Simulation summary

When AcHCl2 in P6_3/mmc, No. 194 is calculated with rev-vdW-DF2, the energy cost of exfoliation per unit area (ΔE_exf) is 11.9 meV/Å^2.
We ran r2SCAN+D4 on ZrTa2Te6 in P-31m, No. 162 and found that its energy cost of exfoliation per unit area (ΔE_exf) is 18.3 meV/Å^2 and its exfoliation energy E_exf (dispersion term omitted) is 6.5 meV/Å^2.